DFT results

According to MACE-MPA-0 (machine-learned potential), Sn8NiMn3 (space group P422) (remark: not the ground state) has a Voigt–Reuss–Hill shear modulus of 34.05 GPa, a Hill-averaged Young's modulus of 84.98 GPa, a maximum zone-centre phonon frequency ω_max of the modelled cell of 171.9 1/cm, a Hill-averaged Poisson ratio of 0.248, a longitudinal sound speed in the polycrystalline material of 3.550 km s⁻¹ and a polycrystalline shear wave velocity of 2.056 km s⁻¹.
According to GGA-PBEsol, a Pb_Nb center (12-fold site) in Nb5Te4 (space group I4/m) (1 in 15) has a substitution energy of 2.68 eV.
According to r2SCAN meta-GGA, a Fe_Co center (site 1 of 2) in Cu4AgCo2 (space group R3m) (25% Fe) has a unit-cell edge length a of 2.584 angstrom, a c-axis length of 44.92 angstrom, an average nearest-neighbor distance at the 12-coordinate dopant site of 2.577 angstrom and an atomic volume change ΔΩ/Ω_0 of 0.645 %.
At the BEEF-vdW level, a neutral H vacancy in RbGaBiH (space group P3m1) (36-atom cell, from the pure elements) (remark: doubtful: it includes the strain energy of another functional's geometry) shows an energy of formation of 0.54 eV.
At the GGA-PBEsol level, AuAgLa6O12 (space group C2/m) shows a formation enthalpy of -2.77 eV per atom.
According to GGA-PBEsol, a neutral As vacancy in Ti6AlAs2 (space group P31m) (27-atom cell) has a mean density of states in a window of roughly ±0.4 eV centred on E_F of 0.873 states/eV per atom.
According to MS1, the (11-20) surface of RbNaPb2As2 (space group P3m1) (6.4 Å film) (remark: doubtful: it includes the strain energy of another functional's geometry) has a surface energy σ of 0.32 J m-2.
At the WC level, the (001) NiRh4 surface (space group Immm) (13.2 Å film) (remark: doubtful: it includes the strain energy of another functional's geometry) shows a surface energy σ of 2.77 J m-2.
According to MS-PBEl, a V_Al[0] center (site 3 of 6) in Al6Cu3Ru (space group P3m1) (30-atom cell, from the pure elements) (remark: doubtful: it includes the strain energy of another functional's geometry) has an energy of formation of 2.95 eV.
At the GGA-PBEsol level, the (001) Sc5GeS4 surface (space group I4/m) (10.4 Å film) shows a work function Φ of 3.25 eV.
According to r2SCAN+D3(BJ), Sn3Ta2SSe9 (space group P1) has a computed HOMO-LUMO energy gap ΔE_HL of 0.148 eV.
According to SG4, Pb substituting for Bi in a sheet of MgBi2Te4 (1 in 8) has a substitution energy of 0.43 eV.
According to GGA-PBEsol, Al substituting for Pb in orthorhombic CsPbCl3 (space group Pnma) (25% Al) (remark: doubtful) has a total magnetic moment per cell of 0.333 μB and a maximum spin magnetic moment on a single atom of 0.064 μB.
At the GGA-PBEsol level, a Ga_Ni center in awaruite (FeNi3) (1 in 24) shows a substitution energy of -0.35 eV.
At the AM05+U level, chalcopyrite zinc germanium arsenide shows a computed widest band gap in the vicinity of the Fermi level of 0.298 eV and a computed HOMO-LUMO energy gap ΔE_HL of 0.298 eV. As measured, it has a band gap of 1.15 eV.
According to GGA-PBEsol, a Si_Ge[0] center (site 1 of 4) in GeSiC (space group P1) (48-atom cell, from the pure elements) has an energy of formation of -0.22 eV.
According to r2SCAN meta-GGA, PdLa (space group P2_1/m) has an average volume per atom of 25.6 Å³/atom.
At the r2SCAN+D3(BJ)-ATM level, Ti substituting for In in Y2ScInN4 (space group Pmm2) (1 in 4) (remark: doubtful) shows a total magnetic moment per cell of 0.333 μB and a maximum spin magnetic moment on a single atom of 0.109 μB.
At the HSE06 hybrid DFT level, a Ca_Mg center (site 1 of 2) in MgCsH3 (space group R-3m) (8.33% Ca) shows a computed widest band gap in the vicinity of the Fermi level of 3.576 eV and a computed HOMO-LUMO energy gap ΔE_HL of 3.576 eV.
At the r2SCAN+D3(BJ) level, the (11-20) Al3Rh surface (space group P6_3/mmc) (8.5 Å film) shows a surface energy σ of 1.62 J m-2.
At the HISS level, the (111) vacancy-ordered double perovskite potassium hexachlorotitanate surface (space group Fm-3m) (5.6 Å film) shows a conduction band minimum below the vacuum level of 4.05 eV.
At the r2SCAN meta-GGA level, a Ba_Rb center in RbBS3 (space group P2_1/c) (1 in 8) shows a substitution energy of -0.87 eV.
According to HSEsol, a neutral In vacancy (site 4 of 4) in In4S3Se3 (space group Cm) (30-atom cell) has a computed widest band gap in the vicinity of the Fermi level of 1.059 eV, a computed HOMO-LUMO energy gap ΔE_HL of 1.059 eV, a total magnetic moment per cell of 1 μB and a maximum spin magnetic moment on a single atom of 0.365 μB.
At the r2SCAN meta-GGA level, a V_Mn[0] center in MnCrWNb (space group F-43m) (32-atom cell) shows a mean radial shift ⟨Δr⟩ of the defect's first neighbours (negative if inward) of -0.046 angstrom and a maximum atomic displacement in the host lattice of 0.110 angstrom.
According to GGA-PBEsol, a Co_Pt center (7-fold site) in Pt3SrSi2 (space group P6_3/mmc) (1 in 18) has a substitution energy of 1.04 eV.
According to HSE06 hybrid DFT, an Au_Zn center in ZnCu2GeSTe3 (space group Cm) (1 in 4) has a mean density of states in a window of roughly ±0.4 eV centred on E_F of 0.214 states/eV per atom.
According to PET-OMat-S (machine-learned potential), a Bi_Sb center (4-fold site) in Cu4PdSr2Sb3 (space group C222) (1 in 9) has a substitution energy of 0.54 eV.
At the TASK level, ordered Cs0.5Na0.5Li2Bi (space group P3m1) shows a hole effective mass (harmonic mean over directions) of 0.441 m_e.
According to GGA-PBEsol, the (110) surface of Pt3Sb2 (space group Ibam) (16.7 Å film) has a mean density of states in a window of roughly ±0.2 eV centred on E_F of 0.401 states/eV per atom.
According to PET-MAD-S 1.6 (machine-learned potential), LuYS3 (space group Cmcm) has an average volume per atom of 22.0 Å³/atom.
According to PBEsol+SOC, the (10-10) surface of UCoAl (space group P-62m) (5.6 Å film) (remark: doubtful: the reference from which the result counts may be unsound) has a surface energy σ of 2.10 J m-2.
At the r2SCAN meta-GGA level, a V_Fe[0] center (next to 8 Ni and 4 Pt) in Ni3Pt2CoFe2 (space group P4mm) (32-atom cell, from the pure elements) shows an energy of formation of 1.95 eV.